Simulation summary

* Al2PtPd2IrTi2 (space group P-4m2): r²SCAN Ti 3d PDOS at EF (states/eV/Ti atom) 1.23, Ir 5d PDOS at EF (states/eV/Ir atom) 0.65, Pd 4d PDOS at EF (states/eV/Pd atom) 0.50, Pt 5d PDOS at EF (states/eV/Pt atom) 0.34, Al 3p PDOS at EF (states/eV/Al atom) 0.43
* CuNi6Fe (space group P4/mmm): r²SCAN Fe 3d PDOS at EF (states/eV/Fe atom) 0.33, Ni 3d PDOS at EF (states/eV/Ni atom) 0.73, Cu 3d PDOS at EF (states/eV/Cu atom) 0.34
* Nb2Ti3B6 (space group Cmmm): r²SCAN Ti 3d PDOS at EF (states/eV/Ti atom) 0.64, Nb 4d PDOS at EF (states/eV/Nb atom) 0.53, B 2p PDOS at EF (states/eV/B atom) 0.066
* Sc6AsP3 (space group P21/m): r²SCAN Sc 3d PDOS at EF (states/eV/Sc atom) 0.87, As 4s PDOS at EF (states/eV/As atom) 0.005, As 4p PDOS at EF (states/eV/As atom) 0.037, P 3p PDOS at EF (states/eV/P atom) 0.046
* Au3CuY3 (space group Imm2): r²SCAN Y 4d PDOS at EF (states/eV/Y atom) 0.90, Cu 3d PDOS at EF (states/eV/Cu atom) 0.058, Au 5d PDOS at EF (states/eV/Au atom) 0.046
* CaAu8Sn2 (space group Immm): r²SCAN Ca 3d PDOS at EF (states/eV/Ca atom) 0.21, Au 5d PDOS at EF (states/eV/Au atom) 0.076, Sn 5s PDOS at EF (states/eV/Sn atom) 0.10, Sn 5p PDOS at EF (states/eV/Sn atom) 0.49
* AuPd2Y3 (space group P4/mmm): r²SCAN Y 4d PDOS at EF (states/eV/Y atom) 0.72, Pd 4d PDOS at EF (states/eV/Pd atom) 0.19, Au 5d PDOS at EF (states/eV/Au atom) 0.095
* Zn2Ba3 (space group P4/mmm): r²SCAN Ba 5d PDOS at EF (states/eV/Ba atom) 0.98, Zn 3d PDOS at EF (states/eV/Zn atom) 0.005
* Ga4Ir2Sc3 (space group C2/m): r²SCAN Sc 3d PDOS at EF (states/eV/Sc atom) 0.54, Ir 5d PDOS at EF (states/eV/Ir atom) 0.38, Ga 4s PDOS at EF (states/eV/Ga atom) 0.027, Ga 4p PDOS at EF (states/eV/Ga atom) 0.30
* YScZn4 (space group Immm): r²SCAN Y 4d PDOS at EF (states/eV/Y atom) 1.13, Sc 3d PDOS at EF (states/eV/Sc atom) 1.12, Zn 3d PDOS at EF (states/eV/Zn atom) 0.013
* Au7Cu5Y (space group Imm2): r²SCAN Y 4d PDOS at EF (states/eV/Y atom) 0.57, Cu 3d PDOS at EF (states/eV/Cu atom) 0.11, Au 5d PDOS at EF (states/eV/Au atom) 0.074
* In7Cu5Ca (space group Imm2): r²SCAN Ca 3d PDOS at EF (states/eV/Ca atom) 0.32, Cu 3d PDOS at EF (states/eV/Cu atom) 0.077, In 5s PDOS at EF (states/eV/In atom) 0.096, In 5p PDOS at EF (states/eV/In atom) 0.27
* K8SrTe6 (space group I-42m): r²SCAN+rVV10 Sr 4d PDOS at EF (states/eV/Sr atom) 0.064, Te 5s PDOS at EF (states/eV/Te atom) 0.002, Te 5p PDOS at EF (states/eV/Te atom) 0.61
* La4Pd2Sn5 (space group C2/m): r²SCAN La 5d PDOS at EF (states/eV/La atom) 0.64, La 4f PDOS at EF (states/eV/La atom) 0.078, Pd 4d PDOS at EF (states/eV/Pd atom) 0.23, Sn 5s PDOS at EF (states/eV/Sn atom) 0.032, Sn 5p PDOS at EF (states/eV/Sn atom) 0.34
* Sn2Ir (space group Fm-3m): r²SCAN Ir 5d PDOS at EF (states/eV/Ir atom) 0.35, Sn 5s PDOS at EF (states/eV/Sn atom) 0.064, Sn 5p PDOS at EF (states/eV/Sn atom) 0.32
* Pd8Sb2Te (space group C2/m): r²SCAN Pd 4d PDOS at EF (states/eV/Pd atom) 0.27, Sb 5s PDOS at EF (states/eV/Sb atom) 0.065, Sb 5p PDOS at EF (states/eV/Sb atom) 0.40, Te 5s PDOS at EF (states/eV/Te atom) 0.079, Te 5p PDOS at EF (states/eV/Te atom) 0.51